* hydroxylated (-111) surface of monoclinic HfO2 with 2.3 terminal OH/nm² and 2.3 bridging OH/nm², band of the wag of CH2 bonded to C and Si (mixed with the rock of CH3 bonded to C; one mode per cell) at the reacting site after the step O-H* + Si(nPr)Cl3 → O-Si(nPr)Cl2* + HCl, lateral cell size 1.3 nm²: GGA-PBEsol (remark: not checked against measurements; the product may have lower forms) IR band intensity per simulation cell (electric field along the surface normal) 1.3 km/mol
* α-cristobalite SiO2(101) surface with 4.9 single silanol groups/nm², reaction O-AlCl2* + H2O2 → O-AlCl(OOH)* + HCl (co-reactant's ligand exchange; following O-H* + AlCl3 → O-AlCl2* + HCl; the grafted Al is bonded to one O and one OH of the surface), periodic cell with a 1.63 nm² cross section: r²SCAN+rVV10 new Al-O bond length in the product 1.77 Å
* amorphous InGaZnO4 with 6.9 OH/nm², band of the antisymmetric C-H stretch of CH2 bonded to C and N (2 modes per cell) at the reacting site before the step O-SiH2(NEt2)* + H2O → O-SiH2(OH)* + HNEt2 (earlier: SiH2(NEt2)2 binds at O-H and loses NEt2 as HNEt2), lateral cell size 1.2 nm²: r²SCAN+rVV10 (remark: not checked against measurements; one small patch, and a learned potential made the glass) IR band intensity per simulation cell (electric field along the surface normal) 1.7 km/mol
* orthorhombic rhodium silicide (RhSi) in #62, Ir diffusion by exchange with a vacancy, Rh-site species + V_Rh pair, cell setting with b < a < c: r²SCAN (remark: this method missed its lab check) extrinsic diffusion activation energy (fixed vacancy concentration) 2.92 eV